Calculations on WTiTa2N2 (space group P21/m) with r²SCAN yield a formation energy of -0.9 eV/atom.